compound & space group & method & bulk modulus [GPa] \\
\hline
orthorhombic V$_{12}$Pt$_{3}$Al & Pmmm & DFT (r2SCAN) & 199 \\